First-principles data

## amorphous Ru₄₆W₂₈N₂₆ with one Ru atom replaced by Mo, unweighted average over sites
DFT (r2SCAN) results
remark: not checked against measurements; a learned potential made the glass; only 2 sites gave a value; sites were chosen for an easy hop of the host's atom
migration energy for exchange with a neighbouring Ru vacancy: 0.88 eV

## amorphous Ru₇₂B₂₈ with one Ru atom replaced by Cu, unweighted average over sites
DFT (r2SCAN) results
remark: not checked against measurements; a learned potential made the glass; sites were chosen for an easy hop of the host's atom
migration energy for exchange with a neighbouring Ru vacancy: 0.43 eV

## Rh on Ru's site in amorphous Ru46W28N26, mean over sites
DFT (r2SCAN) results
remark: not checked against measurements; a learned potential made the glass; some hops end in hardly any well; only 2 sites gave a value; sites were chosen for an easy hop of the host's atom
migration energy for exchange with a neighbouring Ru vacancy: 0.62 eV
Q − Q_self for the vacancy hop, with Ru as the self-diffusing atom (barrier difference less binding): -0.38 eV

## Y on Ru's site in amorphous Ru50Ta50, mean over sites
PBEsol on r2SCAN geometries results
remark: not checked against measurements; a learned potential made the glass; some hops end in hardly any well; only 2 sites gave a value; sites were chosen for an easy hop of the host's atom
migration energy for exchange with a neighbouring Ru vacancy: 0.04 eV